Simulation summary

(11-20)-oriented trigonal Cd1 Cl6 In1 Rb1 surface (space group #149), thickness t = 10.0 Å; N12; electron affinity χ: 4.00 eV
(110)-oriented tetragonal zinc monoxide surface (space group #108), thickness t = 9.0 Å; r2SCAN; electron affinity χ: 4.35 eV [experimental value: ZnO (P63mc): electron affinity 4.3 eV (n-type)]
(11-20)-oriented rhombohedral Hg2 Mg1 Te5 Zn2 surface (space group #160), thickness t = 6.7 Å; HISS; electron affinity χ: 3.55 eV
(110)-oriented orthorhombic N2 O1 Ta1 Y1 surface (space group #26), thickness t = 9.4 Å; optB86b-vdW; electron affinity χ: 3.52 eV
(100)-oriented orthorhombic calcium dioxide surface (space group #33), thickness t = 10.5 Å; PBEsol; electron affinity χ: 1.45 eV
(11-20)-oriented trigonal Rb2 S4 Sc1 Y1 surface (space group #164), thickness t = 5.9 Å; HISS; electron affinity χ: 1.79 eV
(100)-oriented orthorhombic Ca2 O4 Pt1 surface (space group #55), thickness t = 5.7 Å; r2SCAN+rVV10; electron affinity χ: 3.61 eV
(11-20)-oriented rhombohedral F6 Nb1 Zn1 surface (space group #148), thickness t = 10.5 Å; r2SCAN; electron affinity χ: 4.03 eV
(11-20)-oriented hexagonal C2 S1 Sc4 Se1 surface (space group #187), thickness t = 6.9 Å; r2SCAN; electron affinity χ: 3.13 eV
monoclinic Ge1 Se3 Sn1 (space group #14), two-dimensional (2D) nanosheet, layer number N = 1; HISS; electron affinity χ: 3.56 eV
(110)-oriented cubic K1 Na2 Sb1 surface (space group #225), thickness t = 10.9 Å; r2SCAN; electron affinity χ: 2.32 eV [experimental value: K1 Na2 Sb1 (cubic, Fm-3m): electron affinity 1 eV (p-type)]
(10-11)-oriented rhombohedral lanthanum yttriate surface (space group #148), thickness t = 9.8 Å; PBEsol; electron affinity χ: 1.15 eV
SrMgSn (space group Pnma), (100) surface, 16.2 Å film; HSE06; electron affinity χ: 4.12 eV
(010)-oriented monoclinic Cl1 Cs1 H1 O1 Rb1 surface (space group #8), thickness t = 12.9 Å; WC; electron affinity χ: 1.55 eV
Fr2PdBr6 (space group Fm-3m), (111) surface, 6.2 Å film; PBEsol; electron affinity χ: 4.95 eV
trigonal Ca2 Cd1 I6 (space group #162), two-dimensional (2D) nanosheet, 2 monolayers; r2SCAN+rVV10; electron affinity χ: 3.71 eV
trigonal Ag1 P2 Sc1 Se6 (space group #163), two-dimensional (2D) nanosheet, 4 monolayers; rVV10; electron affinity χ: 4.27 eV
(10-11)-oriented trigonal cesium nonachlorodibismuthate surface (space group #150), thickness t = 10.8 Å; PBEsol; electron affinity χ: 3.24 eV
HfS2, Ti substituting for Hf in a sheet, 25% Ti; WC; electron affinity χ: 5.55 eV
MnBiO4 (space group I41/amd), (110) surface, 5.1 Å film; HSE06; electron affinity χ: 5.19 eV
(101)-oriented tetragonal Br2 Cl4 Cs2 Te1 surface (space group #139), thickness t = 12.2 Å; TASK; electron affinity χ: 2.82 eV
IrP2 (space group P21/c), (010) surface, 11.6 Å film; HISS; electron affinity χ: 4.97 eV
(010)-oriented monoclinic Ba2 C1 I2 N2 surface (space group #12), thickness t = 7.1 Å; vdW-DF2; electron affinity χ: 2.53 eV
trigonal Bi1 F1 S1 (space group #156), two-dimensional (2D) nanosheet, layer number N = 1; HSE12 (remark: doubtful); electron affinity χ: 4.72 eV
Hf3 Pt1 S8, Vac_S× center (site 2 of 4) in a sheet, calculated in a cell of 36 atoms; LDA; electron affinity χ: 5.11 eV
(11-20)-oriented rhombohedral As1 Hg1 P1 surface (space group #160), thickness t = 5.1 Å; LDA; electron affinity χ: 4.16 eV
(001)-oriented orthorhombic dilead trioxide surface (space group #62), thickness t = 5.9 Å; HISS; electron affinity χ: 3.46 eV
(010)-oriented monoclinic As1 Ga3 N1 Sb1 surface (space group #8), thickness t = 5.7 Å; r2SCAN; electron affinity χ: 4.37 eV
MgBi2Te4 (space group R-3m), sheet, 1 layer; HSE06+D3; electron affinity χ: 3.88 eV
(11-20)-oriented rhombohedral ordered Ga₀.₈Al₀.₂P surface (space group #160), thickness t = 7.7 Å; r2SCAN; electron affinity χ: 4.14 eV
(11-20)-oriented trigonal ordered Sc₀.₅In₀.₅N surface (space group #156), thickness t = 3.6 Å; HSE06; electron affinity χ: 2.75 eV
(001)-oriented orthorhombic Be1 F3 Rb1 surface (space group #19), thickness t = 12.5 Å; HSEsol; electron affinity χ: 0.49 eV